DFT results

| formula | symmetry | system | method | remark | defect formation energy [eV] |
|---|---|---|---|---|---|
| K2NbRuO6 | Fm-3m | neutral H interstitial, 40-atom cell, from the pure elements | DFT (PBEsol) | doubtful | -0.39 |
| trigonal W2MoSe2Te4 | P3m1, no. 156 | Te_Se⁰ center (site 1 of 2), relative to the pure elements, supercell of 36 atoms | PET-OMAD-S (machine-learned potential) | doubtful: it includes the strain energy of another functional's geometry | 0.60 |